Calculated properties

Compound  Symmetry  Functional  Reflectance at 450 nm [%]  Reflectance at 550 nm [%]  Reflectance at 633 nm [%]  Reflectance at 650 nm [%]
ZrIrZn2  Pmmn  r²SCAN  55  55  51  51
monoclinic Pd₃Pt₄Zn  C2/m  r²SCAN  64  70  72  73
Ca3Pd8Pt  R-3m  r²SCAN  52  61  64  63
hexagonal LaMg₂Ga₆  P6/mmm  r²SCAN  59  56  56  57
orthorhombic Ba₂Pt₂Au  Immm  r²SCAN  40  41  45  46
monoclinic Pt₄GaSi₃  Pm  r²SCAN  48  44  44  44
Ba2Pd3InSn4  P-4m2  r²SCAN  42  50  57  56
tetragonal CaNi₄SbP₂  P4/mmm  r²SCAN  37  44  46  45